First-principles data

(101) surface of α-cristobalite SiO₂ with 4.9 Q³ silanols/nm², loss peak (mostly the O-H stretch of hydrogen-bonded OH bonded to Si; the lower in wavenumber of 2 such) in the infrared difference spectrum (after less before, reacting groups only, field normal to the surface, 20 cm-1 line width) of the step Hf-O-H* + ZrCl4 → Hf-O-ZrCl3* + HCl (earlier: HfCl4 binds at O-H and loses Cl as HCl, then H2O replaces the grafted group's Cl with OH, releasing HCl (three times)), 1.6 nm² cell / r2SCAN+rVV10 (remark: not checked against measurements; the product may have lower forms) / equivalent single-line IR intensity of the bleach (peak-height basis, per cell) 71 km/mol
Ge(100)-(2×1), with one OH and one H on each dimer, and every OH on the same side of the row, loss peak (mostly the Ge-H stretch of GeH bonded to three Ge) in the infrared difference spectrum (after less before, reacting groups only, field normal to the surface, 20 cm-1 line width) of the step O-H* + Hf(NMe2)4 → O-Hf(NMe2)3* + HNMe2, 1.3 nm² cell / r2SCAN+rVV10 (remark: not checked against measurements; this method's intensities are noisy on Si and Ge, and weak ones by twofold or more; the product may have lower forms) / equivalent single-line IR intensity of the bleach (peak-height basis, per cell) 21 km/mol
Si(110) covered with hydrogen except at the reacting site, loss peak (mostly the Si-H stretch of SiH bonded to Ge and two Si) in the infrared difference spectrum (after less before, reacting groups only, field normal to the surface, 20 cm-1 line width) of the step Si2H6(g) → Si2H5* + H* (at two bonded surface atoms (bare Ge and bare Ge)), 1.3 nm² cell / r2SCAN+rVV10 (remark: not checked against measurements; this method's intensities are noisy on Si and Ge, and weak ones by twofold or more; the product may have lower forms) / equivalent single-line IR intensity of the bleach (peak-height basis, per cell) 10 km/mol